Simulation summary

| Compound | Case | Theory | Remark | Electron-impact ionization rate coefficient (Maxwellian electrons, kT = 2 eV) [m³/s] | Electron-impact ionization rate coefficient (Maxwellian electrons, kT = 3 eV) [m³/s] | Electron-impact ionization rate coefficient (Maxwellian electrons, kT = 5 eV) [m³/s] | Electron-impact ionization rate coefficient (Maxwellian electrons, kT = 10 eV) [m³/s] |
|---|---|---|---|---|---|---|---|
| gaseous GeCl2Br | name: bromodichlorogermyl radical | binary-encounter-Bethe (BEB) theory on Hartree-Fock orbitals with an ωB97M-V threshold | not checked against measurements | 2.7e-16 | 2.5e-15 | 1.7e-14 | 9.2e-14 |
| gaseous AlMeCl2 | name: dichloro(methyl)aluminium | binary-encounter-Bethe (BEB) theory on Hartree-Fock orbitals with an ωB97M-V threshold | not checked against measurements | 1.6e-16 | 1.8e-15 | 1.4e-14 | 7.9e-14 |
| gaseous BBr3(CO) | name: tribromo(carbonyl)boron | binary-encounter-Bethe (BEB) theory on Hartree-Fock orbitals with an ωB97M-V threshold | not checked against measurements | 4e-16 | 3.5e-15 | 2.3e-14 | 1.2e-13 |
| gaseous RuBr(CO)2 | name: bromodicarbonylruthenium | binary-encounter-Bethe (BEB) theory on Hartree-Fock orbitals with an ωB97M-V threshold | not checked against measurements; Hartree-Fock's electronic state may differ from DFT's | 4.3e-16 | 3.2e-15 | 1.9e-14 | 9.5e-14 |
| gaseous AlMe2 | name: dimethylaluminium | binary-encounter-Bethe (BEB) theory on Hartree-Fock orbitals with an ωB97M-V threshold | not checked against measurements | 9.1e-16 | 4.4e-15 | 2e-14 | 8.3e-14 |
| gaseous TaO2 | name: tantalum dioxide | binary-encounter-Bethe (BEB) theory on Hartree-Fock orbitals with an ωB97M-V threshold | not checked against measurements; Hartree-Fock's electronic state may differ from DFT's | 2.4e-16 | 1.7e-15 | 1e-14 | 5.1e-14 |
| gaseous TiCl2(OEt) | name: dichloro(ethoxo)titanium | binary-encounter-Bethe (BEB) theory on Hartree-Fock orbitals with an ωB97M-V threshold | not checked against measurements; Hartree-Fock's electronic state may differ from DFT's | 4.5e-16 | 3.4e-15 | 2.1e-14 | 1.1e-13 |
| gaseous SnH(NMe2)2 | name: bis(dimethylamido)hydridotin | binary-encounter-Bethe (BEB) theory on Hartree-Fock orbitals with an ωB97M-V threshold | not checked against measurements; its ionization threshold is unsure | 9.5e-16 | 5.6e-15 | 3e-14 | 1.4e-13 |
| gaseous V(OiPr)3 | name: triisopropoxovanadium | binary-encounter-Bethe (BEB) theory on Hartree-Fock orbitals with an ωB97M-V threshold | not checked against measurements; Hartree-Fock's electronic state may differ from DFT's | 5.1e-16 | 4.2e-15 | 3.1e-14 | 1.8e-13 |
| gaseous MnOCl2 | name: dichlorooxomanganese | binary-encounter-Bethe (BEB) theory on Hartree-Fock orbitals with an ωB97M-V threshold | not checked against measurements; its ionization threshold is unsure; Hartree-Fock's electronic state may differ from DFT's | 1.2e-16 | 1.3e-15 | 1e-14 | 6.1e-14 |
| gaseous WO2(NMe2) | name: (dimethylamido)dioxotungsten | binary-encounter-Bethe (BEB) theory on Hartree-Fock orbitals with an ωB97M-V threshold | not checked against measurements; Hartree-Fock's electronic state may differ from DFT's | 2.2e-16 | 1.9e-15 | 1.4e-14 | 8e-14 |
| gaseous SnHCl | name: chlorohydridotin | binary-encounter-Bethe (BEB) theory on Hartree-Fock orbitals with an ωB97M-V threshold | not checked against measurements | 3.8e-16 | 2.7e-15 | 1.6e-14 | 7e-14 |
| gaseous YMe3 | name: trimethylyttrium | binary-encounter-Bethe (BEB) theory on Hartree-Fock orbitals with an ωB97M-V threshold | not checked against measurements; Hartree-Fock's electronic state may differ from DFT's | 8.1e-16 | 5.2e-15 | 2.8e-14 | 1.2e-13 |
| gaseous [CuI]2 | name: copper monoiodide dimer | binary-encounter-Bethe (BEB) theory on Hartree-Fock orbitals with an ωB97M-V threshold | not checked against measurements; Hartree-Fock's electronic state may differ from DFT's | 8.1e-16 | 5.4e-15 | 2.9e-14 | 1.3e-13 |
| gaseous Ga(vinyl)2 | name: divinylgallium | binary-encounter-Bethe (BEB) theory on Hartree-Fock orbitals with an ωB97M-V threshold | not checked against measurements | 7.9e-16 | 4.5e-15 | 2.3e-14 | 1e-13 |
| gaseous Si(nBu)Cl3 | name: butyltrichlorosilane | binary-encounter-Bethe (BEB) theory on Hartree-Fock orbitals with an ωB97M-V threshold | not checked against measurements | 2.5e-16 | 2.8e-15 | 2.3e-14 | 1.4e-13 |
| gaseous Si2Me6 | name: hexamethyldisilane | binary-encounter-Bethe (BEB) theory on Hartree-Fock orbitals with an ωB97M-V threshold | not checked against measurements | 6e-16 | 4.7e-15 | 3.1e-14 | 1.7e-13 |
| gaseous P(NMe2) | name: (dimethylamido)phosphorus | binary-encounter-Bethe (BEB) theory on Hartree-Fock orbitals with an ωB97M-V threshold | not checked against measurements | 1.2e-15 | 5.7e-15 | 2.4e-14 | 9.7e-14 |
| gaseous Si(NC4H8) | name: (pyrrolidino)silicon | binary-encounter-Bethe (BEB) theory on Hartree-Fock orbitals with an ωB97M-V threshold | not checked against measurements | 1.6e-15 | 7.1e-15 | 3.1e-14 | 1.3e-13 |
| gaseous LuCl2 | name: lutetium dichloride | binary-encounter-Bethe (BEB) theory on Hartree-Fock orbitals with an ωB97M-V threshold | not checked against measurements; Hartree-Fock's electronic state may differ from DFT's | 6.5e-16 | 3.7e-15 | 1.9e-14 | 8.4e-14 |
| gaseous GeMe3(iPr) | name: isopropyltrimethylgermane | binary-encounter-Bethe (BEB) theory on Hartree-Fock orbitals with an ωB97M-V threshold | not checked against measurements | 4.2e-16 | 3.6e-15 | 2.5e-14 | 1.4e-13 |
| gaseous ScMe2(OH) | name: hydroxodimethylscandium | binary-encounter-Bethe (BEB) theory on Hartree-Fock orbitals with an ωB97M-V threshold | not checked against measurements; Hartree-Fock's electronic state may differ from DFT's | 4e-16 | 2.9e-15 | 1.8e-14 | 8.6e-14 |
| gaseous Mo(tBu)F5 | name: (tert-butyl)pentafluoromolybdenum | binary-encounter-Bethe (BEB) theory on Hartree-Fock orbitals with an ωB97M-V threshold | not checked against measurements; Hartree-Fock's electronic state may differ from DFT's | 1.1e-16 | 1.2e-15 | 1.1e-14 | 7.9e-14 |
| gaseous MeN=CH2 | name: N-methylmethanimine | binary-encounter-Bethe (BEB) theory on Hartree-Fock orbitals with an ωB97M-V threshold | not checked against measurements | 1.5e-16 | 1.3e-15 | 8.5e-15 | 4.6e-14 |
| gaseous AlMe2(nPr) | name: dimethyl(propyl)aluminium | binary-encounter-Bethe (BEB) theory on Hartree-Fock orbitals with an ωB97M-V threshold | not checked against measurements | 4e-16 | 3.3e-15 | 2.3e-14 | 1.2e-13 |
| gaseous WCp(CO)2 | name: dicarbonyl(cyclopentadienyl)tungsten | binary-encounter-Bethe (BEB) theory on Hartree-Fock orbitals with an ωB97M-V threshold | not checked against measurements; Hartree-Fock's electronic state may differ from DFT's; a ground state's spin is unsure | 1.1e-15 | 6.1e-15 | 3.2e-14 | 1.5e-13 |
| gaseous IrFCl | name: chlorofluoroiridium | binary-encounter-Bethe (BEB) theory on Hartree-Fock orbitals with an ωB97M-V threshold | not checked against measurements; Hartree-Fock's electronic state may differ from DFT's | 1e-16 | 1.1e-15 | 8.5e-15 | 5e-14 |